Calculated properties

PET-MAD-S 1.6 (machine-learned potential) run on V₂Ta₂Mo₃ [C2/m, #12] finished: bulk modulus = 181 GPa